Relaxed structures from a DFT study of these cases:
- cleavage on the (001) plane of Ti2N (P42/mnm); anti-rutile-type structure
- the (001) surface of Ti2N (P42/mnm); anti-rutile-type structure, cut between atomic planes 1.51 Å apart, with Ti and N outermost on both sides

They can include metastable forms, forms that only their symmetry keeps from distorting, and reference structures, such as a clean host or a free molecule. Many lattices were held, and may come from another functional. Learned potentials proposed many of the starting structures, and made any amorphous part.

The crystal (Ti2N), relaxed in r2SCAN with the lattice free:
{"group": "P4_2/mnm", "cell": {"a": 4.935, "c": 3.022}, "sites": [["N", "2a", 0, 0, 0], ["Ti", "4f", 0.2031, 0.7969, 0.5]]}

A slab (12 N and 24 Ti atoms), relaxed in r2SCAN with the first 12 atoms held:
36
Lattice="4.9346 0 0 0 4.9346 0 0 0 29.1" pbc="T T F"
Ti 3.933 1.002 12.295
N 2.467 2.467 12.295
Ti 1.002 3.933 12.295
N 0 0 13.806
Ti 1.465 1.465 13.806
Ti 3.469 3.469 13.806
Ti 3.933 1.002 15.317
N 2.467 2.467 15.317
Ti 1.002 3.933 15.317
N 0 0 16.828
Ti 1.465 1.465 16.828
Ti 3.469 3.469 16.828
N 2.467 2.467 6.317
Ti 3.811 1.124 6.369
Ti 1.124 3.811 6.369
N 0 0 7.677
Ti 1.453 1.453 7.786
Ti 3.481 3.481 7.786
Ti 3.929 1.005 9.257
N 2.467 2.467 9.303
Ti 1.005 3.929 9.257
N 0 0 10.785
Ti 1.462 1.462 10.789
Ti 3.472 3.472 10.789
Ti 3.93 1.005 18.334
N 2.467 2.467 18.337
Ti 1.005 3.93 18.334
N 0 0 19.82
Ti 1.462 1.462 19.866
Ti 3.473 3.473 19.866
Ti 3.921 1.014 21.337
Ti 1.014 3.921 21.337
N 2.467 2.467 21.446
N 0 0 22.806
Ti 1.344 1.344 22.754
Ti 3.591 3.591 22.754

A slab (12 N and 24 Ti atoms), relaxed in r2SCAN with the first 9 atoms held:
36
Lattice="4.9346 0 0 0 4.9346 0 0 0 30.6" pbc="T T F"
Ti 3.933 1.002 13.806
N 2.467 2.467 13.806
Ti 1.002 3.933 13.806
N 0 0 15.317
Ti 1.465 1.465 15.317
Ti 3.469 3.469 15.317
Ti 3.933 1.002 16.828
N 2.467 2.467 16.828
Ti 1.002 3.933 16.828
Ti 1.369 1.369 6.356
Ti 3.566 3.566 6.356
N 2.467 2.467 7.654
Ti 3.934 1.001 7.806
Ti 1.001 3.934 7.806
Ti 1.466 1.466 9.242
Ti 3.469 3.469 9.242
N 0 0 9.322
Ti 3.928 1.007 10.78
N 2.467 2.467 10.787
Ti 1.007 3.928 10.78
N 0 0 12.297
Ti 1.467 1.467 12.289
Ti 3.468 3.468 12.289
N 0 0 18.339
Ti 1.466 1.466 18.34
Ti 3.469 3.469 18.34
Ti 3.931 1.004 19.83
Ti 1.004 3.931 19.83
N 2.467 2.467 19.857
N 0 0 21.382
Ti 1.475 1.475 21.375
Ti 3.46 3.46 21.375
N 2.467 2.467 22.771
Ti 3.933 1.002 22.889
Ti 1.002 3.933 22.889
N 0 0 24.036

A slab (12 N and 24 Ti atoms), relaxed in r2SCAN with the first 9 atoms held:
36
Lattice="4.9346 0 0 0 4.9346 0 0 0 30.6" pbc="T T F"
Ti 3.933 1.002 13.806
N 2.467 2.467 13.806
Ti 1.002 3.933 13.806
N 0 0 15.317
Ti 1.465 1.465 15.317
Ti 3.469 3.469 15.317
Ti 3.933 1.002 16.828
N 2.467 2.467 16.828
Ti 1.002 3.933 16.828
Ti 3.427 3.427 6.411
N 4.747 4.747 6.433
N 2.403 2.403 7.722
Ti 3.897 0.967 7.759
Ti 0.967 3.897 7.759
N 0.035 0.035 9.257
Ti 1.483 1.483 9.301
Ti 3.481 3.481 9.269
Ti 3.935 1.006 10.775
N 2.48 2.48 10.787
Ti 1.006 3.935 10.775
N 0.005 0.005 12.293
Ti 1.467 1.467 12.289
Ti 3.474 3.474 12.302
Ti 1.462 1.462 18.336
Ti 3.467 3.467 18.335
N 4.931 4.931 18.341
N 2.466 2.466 19.841
Ti 3.923 1.001 19.861
Ti 1.001 3.923 19.861
Ti 1.454 1.454 21.378
Ti 3.456 3.456 21.371
N 4.91 4.91 21.371
Ti 3.976 1.089 22.812
Ti 1.089 3.976 22.812
N 2.48 2.48 22.907
Ti 1.492 1.492 24.199

A slab (12 N and 24 Ti atoms), relaxed in r2SCAN with the first 9 atoms held:
36
Lattice="4.9346 0 0 0 4.9346 0 0 0 30.6" pbc="T T F"
Ti 3.933 1.002 13.806
N 2.467 2.467 13.806
Ti 1.002 3.933 13.806
N 0 0 15.317
Ti 1.465 1.465 15.317
Ti 3.469 3.469 15.317
Ti 3.933 1.002 16.828
N 2.467 2.467 16.828
Ti 1.002 3.933 16.828
Ti 1.37 1.37 6.357
Ti 3.568 3.569 6.357
N 2.469 2.469 7.654
Ti 3.938 1.005 7.811
Ti 1.001 3.934 7.81
Ti 1.468 1.465 9.242
Ti 3.47 3.472 9.242
N 0.001 0.001 9.323
Ti 3.93 1.009 10.78
N 2.469 2.469 10.787
Ti 1.008 3.929 10.78
N 0.002 0.001 12.299
Ti 1.47 1.468 12.287
Ti 3.468 3.469 12.291
N 0.004 0.008 18.325
Ti 1.494 1.445 18.338
Ti 3.44 3.497 18.348
Ti 3.977 1.07 19.829
N 2.448 2.448 19.848
Ti 0.932 3.858 19.835
Ti 3.348 3.62 21.322
N 0.024 4.932 21.362
Ti 1.559 1.378 21.481
Ti 4.057 1.065 22.78
Ti 0.963 3.814 22.837
N 2.567 4.775 22.796
N 0.678 2.024 23.265

A slab (12 N and 24 Ti atoms, net moment 3.4 μB), relaxed in r2SCAN with the first 12 atoms held:
36
Lattice="4.9346 0 0 0 4.9346 0 0 0 29.1" pbc="T T F"
Ti 3.933 1.002 12.295
N 2.467 2.467 12.295
Ti 1.002 3.933 12.295
N 0 0 13.806
Ti 1.465 1.465 13.806
Ti 3.469 3.469 13.806
Ti 3.933 1.002 15.317
N 2.467 2.467 15.317
Ti 1.002 3.933 15.317
N 0 0 16.828
Ti 1.465 1.465 16.828
Ti 3.469 3.469 16.828
Ti 3.83 1.104 6.333
N 2.469 2.465 6.295
Ti 1.107 3.828 6.335
N 0.002 4.932 7.676
Ti 1.461 1.456 7.79
Ti 3.478 3.473 7.79
Ti 3.935 0.999 9.258
N 2.468 2.466 9.294
Ti 1.002 3.932 9.26
Ti 1.462 1.461 10.785
Ti 3.474 3.473 10.785
N 0 4.934 10.788
Ti 3.928 1.007 18.337
N 2.466 2.468 18.335
Ti 1.005 3.929 18.338
N 4.933 0.002 19.829
Ti 1.465 1.468 19.864
Ti 3.467 3.469 19.864
Ti 3.924 1.011 21.333
Ti 1.006 3.928 21.331
N 2.465 2.47 21.447
Ti 1.36 1.364 22.789
Ti 3.571 3.575 22.789
N 0.001 4.933 22.827
